[r2SCAN meta-GGA] rhombohedral BaF6Os (space group R-3, rhombohedral): mh (∥ ab) = 17 m_0, hole effective mass along [001] = 30 m_0
[r2SCAN+rVV10] monoclinic CeNp2Rb3S6 (space group C2/m, monoclinic): hole mass along the a-axis = 8.6 m_0, hole mass along the b-axis = 20 m_0
[r2SCAN meta-GGA] trigonal CdMgS2 (space group P3m1, trigonal): mh (∥ ab) = 2.2 m_0, hole effective mass along [001] = 1.8 m_0
[r2SCAN+rVV10] monoclinic Be2Br6CsRb (space group C2/c, monoclinic): effective mass of holes in the [101] direction = 2.6 m_0, hole mass along the b-axis = 3.2 m_0, hole eff. mass (15° from [10−1]) = 36 m_0
[r2SCAN meta-GGA] monoclinic AsCl2F6K3 (space group C2/m, monoclinic): hole mass along the b-axis = 2.6 m_0, hole effective mass along [001] = 6.4 m_0
[r2SCAN+rVV10] monoclinic MgPuRbTe3 (space group P21/m, monoclinic): hole mass along the b-axis = 0.25 m_0
[r2SCAN+rVV10] monoclinic C16H13NO2S (space group Cc, monoclinic): hole effective mass at 11 degrees from the direction perpendicular to the ab plane = 1.2 m_0, mh* (11° from a) = 5.1 m_0
[r2SCAN+U+rVV10] KCrSn2Cl8 (space group P-1): hole effective mass at 5° from the c axis = 1.8 m_0, hole effective mass at 15° from the normal to the ac plane = 3.8 m_0, hole effective mass at 22° from the normal to the bc plane = 12 m_0
[r2SCAN meta-GGA] orthorhombic RhS2 (space group Pnma, orthorhombic): hole mass along the b-axis = 1.1 m_0, hole mass along the a-axis = 1.2 m_0, hole effective mass along [001] = 4.2 m_0
[r2SCAN+rVV10] AgMgInSe3 (space group Cm): hole mass along the b-axis = 0.30 m_0, hole effective mass at 2° from the c axis = 2.6 m_0, hole effective mass at 2° from the normal to the bc plane = 13 m_0
[r2SCAN+rVV10] RaCaMgP2 (space group Cmc21): hole effective mass along [001] = 0.25 m_0, hole mass along the a-axis = 1.5 m_0, hole mass along the b-axis = 2.1 m_0
[r2SCAN meta-GGA] monoclinic BiO3Sr (space group C2/m, monoclinic): hole mass along the b-axis = 0.57 m_0, hole effective mass at 5° from the c axis = 0.68 m_0, hole effective mass at 5° from the normal to the bc plane = 6.2 m_0
[r2SCAN meta-GGA] rhombohedral In3MnNa3S8 (space group R-3m, rhombohedral): mh (∥ ab) = 0.78 m_0, hole effective mass along [001] = 20 m_0
[r2SCAN+rVV10] C8H16Br4S2Te (space group P21/c): mh* (3° from a) = 2.1 m_0, hole mass along the b-axis = 6.4 m_0, hole effective mass at 3 degrees from the direction perpendicular to the ab plane = 19 m_0
[r2SCAN meta-GGA] La3BiO4Se3 (space group Amm2): hole mass along the b-axis = 0.48 m_0, hole mass along the a-axis = 1.3 m_0, hole effective mass along [001] = 7.8 m_0
[r2SCAN+rVV10] Na2SrThSe4 (space group P2/m): hole eff. mass (2° from [101]) = 0.78 m_0, hole mass along the b-axis = 2.7 m_0, effective mass of holes in the [10−1] direction = 6.1 m_0
[r2SCAN meta-GGA] Ac2ONF (space group P3m1): mh (∥ ab) = 2.6 m_0, hole effective mass along [001] = 3.3 m_0
[r2SCAN meta-GGA] Ba2Zn2P2O (space group C2/m): hole effective mass at 19 degrees from the direction perpendicular to the ab plane = 0.62 m_0, hole mass along the b-axis = 0.75 m_0, mh* (19° from a) = 1.4 m_0
[r2SCAN meta-GGA] Cd2PaVO6 (space group R3): mh (∥ ab) = 4.3 m_0, hole effective mass along [001] = 2.9 m_0
[r2SCAN meta-GGA] orthorhombic AgCdO4V (space group Pnma, orthorhombic): hole mass along the b-axis = 1.4 m_0, hole effective mass along [001] = 7.4 m_0, hole mass along the a-axis = 8.9 m_0
[r2SCAN meta-GGA] rhombohedral Li7PaSe6 (space group R3, rhombohedral): mh (∥ ab) = 4.3 m_0, hole effective mass along [001] = 3.0 m_0
[r2SCAN+rVV10] monoclinic AcK2LaS4 (space group P2/m, monoclinic): hole mass along the a-axis = 2.0 m_0, hole mass along the b-axis = 2.1 m_0, hole effective mass perpendicular to the ab plane = 4.9 m_0
[r2SCAN meta-GGA] RbTiSbO4 (space group P21/m): hole effective mass perpendicular to the ab plane = 1.1 m_0, hole mass along the a-axis = 2.5 m_0, hole mass along the b-axis = 4.4 m_0
[r2SCAN meta-GGA] monoclinic NaO4PuRb2 (space group P2/m, monoclinic): hole mass along the b-axis = 2.7 m_0